Calculated properties

CaAl₂C₂ in P3̄m1 was studied in HSE06, where its calculated smallest direct gap equals 2.76 eV.
Within PBEsol, with the gap widened to HSE06's, AgAl₃Sb₂Te₂ in P4̄m2 (carriers: holes) is found to have an ion-clamped dielectric constant (E_g increased to the HSE06 value) of 8.7 and a static relative permittivity ε_r with the bandgap opened to match HSE06 of 10.3.
Within r2SCAN+rVV10, Pt₂SiS₆ in Pnnm is found to have a Λ at κ_cum/κ_L = 0.5 (r2SCAN phonon BTE, 300 K) of 44.5 nm and a four-phonon contribution to the total scattering rate of heat-carrying phonons at room temperature (BTE, r2SCAN) of 4.9 %.
BeScAlSnO6 in Pna21 was studied in r2SCAN, where its bulk modulus K equals 170 GPa.
Within r2SCAN, CoNi in R3̄m is found to have a modulus of elasticity in shear of 100 GPa and a Young's modulus of 261 GPa. When CoNi (fcc, Fm-3m) is measured, the shear modulus is 69.6 GPa and the Young's modulus is 183.4 GPa (tensile test).
Within HSE06, OsPtBeSi in P21 is found to have a calculated band gap of 0.00 eV.
Sc₃Zr₂N₅ in R3̄m (spin-orbit: if heavy) was studied in phonons alone in r2SCAN, at 300 K, where its intrinsic (phonon-limited) resistivity ρ_e-ph at room temperature (r²SCAN plus SOC correction, if any) equals 17.26 μΩ cm and its electron MFP at room temperature (r²SCAN, incl. SOC correction if any) equals 8.6 nm.
MgSnO2 in Pca21 was studied in r2SCAN+rVV10, where its ΔH_f equals -2.15 eV per atom.
ZnGeAs₂ in P4̄2c was studied in r2SCAN+rVV10, where its net spin moment equals 0.00 μB/atom.
LaInBiSb in C2/m (spin-orbit: if heavy) was studied in Ziman's formula (on r2SCAN's electron-phonon coupling, with PBEsol's spin-orbit correction), where its phonon-limited TCR at room temperature (r2SCAN, including any SOC correction) equals 0.342 % per K.
IrAsTe in P2₁3 (temperature: 300) was studied in r2SCAN+rVV10, where its lattice thermal conductivity along the most conductive direction at room temperature (BTE, r2SCAN) equals 21.89 W m-1 K-1, its mean κ_lat at room temperature with no phonon–isotope scattering (r2SCAN phonon BTE) equals 22.58 W m-1 K-1, its four-phonon contribution to the total scattering rate of heat-carrying phonons at room temperature (BTE, r2SCAN) equals 1.9 %, its Λ at κ_cum/κ_L = 0.5 (r2SCAN phonon BTE, 300 K) equals 138.8 nm, its aa component of the lattice thermal conductivity tensor at room temperature (BTE with r2SCAN force constants) equals 21.89 W m-1 K-1 and its κ_L along b at room temperature (r2SCAN, phonon BTE) equals 21.89 W m-1 K-1.
cubic perovskite BaSiO₃ was studied in HSE06, where its calculated smallest direct gap equals 3.16 eV.